DFT results

Compound & System & Functional & Remark & Activation energy of non-dissociative desorption at 250 °C (Arrhenius) [eV] & log10(k_des/s⁻¹) for molecular desorption at 150 °C & log10(k_des/s⁻¹) for molecular desorption at 250 °C & log10(k_des/s⁻¹) for molecular desorption at 350 °C & log10(k_des/s⁻¹) for molecular desorption at 450 °C \\
\hline
a-SiO₂ with a surface OH coverage of 4.1 per nm² & bis(tert-butylimido)bis(dimethylamido)molybdenum adsorbed, 1.45 nm² cell & transition-state theory on ωB97M-V//r2SCAN+rVV10 & not checked against measurements; one patch of a glass that a learned potential made; the slab has a lower form & 1.21 & 6.7 & 9.5 & 11.4 & 12.7 \\